Computed values

SrIrPtGe2 (P4/nmm) | r2SCAN meta-GGA | mean Bader basin volume (Sr) 17.2 Å³ | mean Bader basin volume (Ir) 22.2 Å³ | mean Bader basin volume (Pt) 24.7 Å³ | mean Bader basin volume (Ge) 15.8 Å³
Pd₁₅Mg₂Ca₂ (R3̄m) | r2SCAN meta-GGA | mean Bader basin volume (Ca) 13.9 Å³ | mean Bader basin volume (Mg) 6.2 Å³ | mean Bader basin volume (Pd) 19.0 Å³
Mo₅WV₂Nb (Cmc2₁) | r2SCAN meta-GGA | mean Bader basin volume (Nb) 15.4 Å³ | mean Bader basin volume (V) 11.3 Å³ | mean Bader basin volume (W) 18.0 Å³ | mean Bader basin volume (Mo) 16.4 Å³
K2SnF6 (P-3m1) | r2SCAN meta-GGA | mean Bader basin volume (K) 18.8 Å³ | mean Bader basin volume (Sn) 9.2 Å³ | mean Bader basin volume (F) 15.1 Å³
AlAu₆Cu₂ (P4₂/mnm) | r2SCAN meta-GGA | mean Bader basin volume (Cu) 11.1 Å³ | mean Bader basin volume (Au) 19.1 Å³ | mean Bader basin volume (Al) 5.5 Å³
HfRb₂Cl₄F₂ (C2/m) | r2SCAN+rVV10 | mean Bader basin volume (Rb) 26.6 Å³ | mean Bader basin volume (Hf) 10.8 Å³ | mean Bader basin volume (Cl) 30.5 Å³ | mean Bader basin volume (F) 17.1 Å³
AgMnSrP (P4/nmm) | r2SCAN meta-GGA | mean Bader basin volume (Sr) 20.0 Å³ | mean Bader basin volume (Mn) 12.6 Å³ | mean Bader basin volume (Ag) 27.8 Å³ | mean Bader basin volume (P) 27.8 Å³
AgAsSe2 (R-3m) | r2SCAN meta-GGA | mean Bader basin volume (Ag) 19.2 Å³ | mean Bader basin volume (As) 17.8 Å³ | mean Bader basin volume (Se) 24.4 Å³
CuPdHf (P4/nmm) | r2SCAN meta-GGA | mean Bader basin volume (Hf) 13.3 Å³ | mean Bader basin volume (Pd) 19.0 Å³ | mean Bader basin volume (Cu) 15.7 Å³
Ga₃Mo₂Y₄C₃ (C2/c) | r2SCAN meta-GGA | mean Bader basin volume (Y) 15.0 Å³ | mean Bader basin volume (Mo) 15.9 Å³ | mean Bader basin volume (Ga) 24.2 Å³ | mean Bader basin volume (C) 14.6 Å³
VMg₁₄CuO₁₆ (Pmmm) | r2SCAN+U | mean Bader basin volume (Cu) 9.6 Å³ | mean Bader basin volume (Mg) 4.5 Å³ | mean Bader basin volume (V) 8.4 Å³ | mean Bader basin volume (O) 13.7 Å³
NiMg₃Sr (Pm3̄m) | r2SCAN meta-GGA | mean Bader basin volume (Sr) 23.5 Å³ | mean Bader basin volume (Mg) 12.9 Å³ | mean Bader basin volume (Ni) 61.3 Å³
WNb₁₄Zr (Cmmm) | r2SCAN meta-GGA | mean Bader basin volume (Zr) 15.3 Å³ | mean Bader basin volume (Nb) 18.0 Å³ | mean Bader basin volume (W) 22.4 Å³
BaInBO₃F₂ (P6₃/m) | r2SCAN meta-GGA | mean Bader basin volume (Ba) 23.3 Å³ | mean Bader basin volume (In) 12.0 Å³ | mean Bader basin volume (B) 1.4 Å³ | mean Bader basin volume (O) 13.9 Å³ | mean Bader basin volume (F) 14.1 Å³
C₁₈H₆S₃ (P2₁) | r2SCAN+rVV10 | mean Bader basin volume (C) 10.0 Å³ | mean Bader basin volume (H) 6.1 Å³ | mean Bader basin volume (S) 26.3 Å³
Al₂NiTa₆ (P6̄2m) | r2SCAN meta-GGA | mean Bader basin volume (Ta) 17.8 Å³ | mean Bader basin volume (Ni) 15.4 Å³ | mean Bader basin volume (Al) 14.2 Å³